Crystal	Symmetry	Theory	Result
Tl2HgPaBr6	No. 1	r2SCAN+rVV10	main component Vzz of the EFG tensor at Hg -5.95 ×10²¹ V/m²; EFG asymmetry parameter η at the Hg site 0.11; size of the Hg NMR quadrupolar coupling CQ 55.7 MHz; Hg NQR frequency ν_NQR (highest line) 27.9 MHz
Ti4NbIr	No. 12	r²SCAN	main component Vzz of the EFG tensor at Ir 6.24 ×10²¹ V/m²; EFG asymmetry parameter η at the Ir site 0.91
Cu2HgI5	No. 1	r2SCAN+U+rVV10	main component Vzz of the EFG tensor at Hg -27.6 ×10²¹ V/m²; EFG asymmetry parameter η at the Hg site 0.94; size of the Hg NMR quadrupolar coupling CQ 258 MHz; Hg NQR frequency ν_NQR (highest line) 147 MHz
V12AuSi3	No. 47	r²SCAN	main component Vzz of the EFG tensor at Au -5.99 ×10²¹ V/m²; EFG asymmetry parameter η at the Au site 0.70; size of the Au NMR quadrupolar coupling CQ 79.3 MHz; Au NQR frequency ν_NQR (highest line) 42.7 MHz